| Compound | Space group | Case | Theory | Result |
|---|---|---|---|---|
| Ti4MoCu3 | P4mm, No. 99 | - | rMS-RPBEl | enthalpy of formation 0.01 eV atom⁻¹ |
| LiMgIrSn | F-43m | - | r2SCAN meta-GGA | mass per unit volume 8.775 g cm⁻³; avg. NN distance rNN 2.760 Å; lattice parameter a 6.374 Å; avg. NN distance at the Ir site (8 neighbors) 2.760 Å |
| AlGeTe3 | P-31m, No. 162 | cell parameters taken from AlSiTe3 | HSE06 hybrid DFT | computed energy gap 1.47 eV |
| Ag2SeI4 | I4/m, No. 87 | - | DFT (PBEsol) | volume 33.3 Å³ per atom |
| MgRuAl | Pmmm, No. 47 | - | r2SCAN-L | computed energy gap 0.00 eV |
| MgScCuSn | F-43m, No. 216 | - | DFT (PBEsol) | bulk modulus B0 75 GPa |
| Hf2SnN | P63/mmc, No. 194 | cell parameters taken from Ti2SnN | r2SCAN meta-GGA | DOS near EF (about ±0.2 eV) 0.332 states/eV per atom |
| InAlNSb | R3m, No. 160 | - | r2SCAN meta-GGA | mass per unit volume 5.792 g cm⁻³; avg. NN distance rNN 2.328 Å; lattice parameter a 3.266 Å; unit-cell parameter c 51.68 Å; avg. NN distance at the N site (4 neighbors) 2.071 Å |